Q: What does r2SCAN meta-GGA give for P at the Si position adjacent to a H interstitial in alpha-quartz silica (total spin moment of 1 μB in the -1 charge state and 0 μB in the -2 charge state, with a metastable structure in the -1 charge state) (remark: one charge is never the lowest (negative U); the pair isn't bound at some charges; such values missed their lab check)?
A: The Franck–Condon energy EFC in final charge state -1, from the ground-state geometry of initial charge state -2 is 1.40 eV, the Huang-Rhys parameter for charge state -1, from the relaxed geometry of charge state -2 is 48, the effective phonon energy ħΩ in charge state -1, along the -1/-2 configuration coordinate is 24 meV, the Franck–Condon energy EFC in final charge state -2, from the ground-state geometry of initial charge state -1 is 1.75 eV, the Huang-Rhys parameter for charge state -2, from the relaxed geometry of charge state -1 is 53 and the effective phonon energy ħΩ in charge state -2, along the -1/-2 configuration coordinate is 28 meV.

Q: What does r2SCAN meta-GGA give for Ba-doped antipolar orthorhombic Pbca ZrO₂ with 6.25% Ba on the cation sites and 3.12% charge-compensating O vacancies on the O sites (Zr₃₀Ba₂O₆₂ SQS supercell, one configuration, matched to the polar phase's (001) plane at -2% biaxial strain, own lowest-energy orientation) (remark: not checked against measurements)?
A: The shortest lattice parameter of the pseudocubic cell is 4.971 Å, the intermediate edge length of the pseudocubic cell is 5.224 Å and the longest pseudocubic lattice parameter is 5.330 Å.

Q: What does r2SCAN meta-GGA give for an In atom (bonded to 6 O; 3.22 Å from the defect) at interstitial H (charge +1; as a hydroxyl; nearest metals In at 2.4 Å, In at 2.6 Å, In at 2.7 Å, Ga at 2.8 Å and Ga at 2.8 Å) in amorphous oxide with a metal composition of In:Ga:Zn = 4:1:1 (remark: such values missed their lab check, which had only other elements; a learned potential made the glass; includes a lasting rearrangement of the glass)?
A: The C_Q(¹¹⁵In) is -240 MHz and the η (EFG) is 0.37.

Task: estimate the HSE06 hybrid DFT result for N on O's site next to N on O's site in Si2N2O (Cmc21) (charge +1, spin 1/2, about Cs symmetry, nucleus: N with 3 Si at 1.71 to 1.74 Å, 3.66 Å from the atom with the most spin, mean of 2 alike).
Answer: isotropic hyperfine parameter A_iso of ¹⁴N 3.06 MHz, ¹⁴N dipolar HFCC A_dip (A∥ = A_iso + 2A_dip) 0.64 MHz, quadrupolar coupling constant CQ for nitrogen-14 -2.18 MHz, quadrupole asymmetry parameter 0.20, net unpaired spin inside the atomic Voronoi polyhedron 0.010 electrons and integrated s spin density inside the atomic PAW sphere 0.001 electrons